[r2SCAN+rVV10] B- and P-doped silica glass with B:P:Si = 3:2:14 (simulated as Si28B6P4O75), one Cl2 molecule, most favorable site in one cell, center to nearest glass atom 2.87 Å before insertion, shortest contact after insertion 2.40 Å for Cl–O, no thermal motion (remark: the glass is a bond-switching model): q_Bader(molecule) = -0.07 e, intramolecular bond distance = 2.012 Å, max. glass-atom displacement = 0.33 Å, strain energy E_strain of the host glass = 0.19 eV
[rev-vdW-DF2] decomposition of adsorbed MoO(OH)Br2 to adsorbed MoOBr2 and adsorbed OH on the Mo(321) surface (remark: this method puts whole depositions too far uphill; a pose with a barely broken bond is lower): reaction energy relative to isolated adsorbed species, without coadsorbate interactions = -0.51 eV
[PBE0-D3(BJ)/SMD//B3LYP-D4] neutral aqueous hydrolysis of Ga(OH)2(H2O)–NHGa(OH)2(H2O) (a cluster mimicking GaN) at the Ga–N bond, 3 extra explicit H2O, pure water, hydrolysis reaction (remark: this method missed its lab check; the metal has fewer neighbors than in many solids, so may react far more easily than its film; the metal may hold too few waters; ωB97M-V's barriers on metals are below measured ones; forms with a further bridge, which can be much lower, were left out): Gibbs energy of activation at 25 °C taken as the largest increase from the reactants or any preceding minimum = 66.8 kJ mol⁻¹, decadic logarithm of the Eyring–Polanyi rate per bond in s⁻¹ at 25 °C in neat water = 1.1
[PBEsol] boron-doped wurtzite AlN (2.08% of cation sites), fully relaxed, single Al47BN48 SQS, single domain (remark: not checked against measurements): e33 = 1.57 C/m², e31 = -0.63 C/m², e15 = -0.33 C/m², piezoelectric modulus e31,f of a laterally clamped film = -1.10 C/m²
[LDA] wurtzite AlN co-doped with Ca (8.33% of cation sites) and Ge (8.33% of cation sites), σ = 0, single SQS configuration, Al40Ca4Ge4N48 (remark: the same calculation in HSE06 missed its lab check): computed band gap (counting any defect levels) = 2.59 eV
[PBE0-D3(BJ)] the gas-phase reaction AlBr3(NMe3) → AlBr3 + NMe3: Al-N bond length to the leaving ligand in the reactant = 2.013 Å, summed Wiberg-Mayer bond order to the departing ligand = 0.42, relaxed force constant of the breaking bond = 142 N/m, Bader charge of the leaving ligand in the reactant = 0.02 e, vertical bond dissociation energy, electronic energy only = 234 kJ mol⁻¹
[r2SCAN+rVV10] cobalt-doped tetragonal ZrO2 (space group P42/nmc) with Co on 3.12% of its cation sites and compensating vacancies on 1.56% of its O sites, σ = 0, single SQS configuration, Zr31CoO63 (remark: not checked against measurements): pseudocubic lattice parameter, shortest axis = 5.081 Å, median of the three pseudocubic lattice parameters = 5.081 Å, largest pseudocubic lattice parameter = 5.186 Å
[r2SCAN+rVV10] Sn_3 cluster on the clean distorted cubic TaN(100) surface, putative global minimum, unreacted with the surface (remark: this method missed its lab check; the slab's magnetism may be an artefact; a soft, vacancy-free slab, unlike the real crystal): cluster binding energy per atom vs. separated adatoms on the surface (positive = bound) = -0.08 eV, energy cost of splitting off one atom as an isolated adatom = -0.19 eV, cluster binding energy per atom with respect to atoms in vacuum (> 0 if bound) = 3.47 eV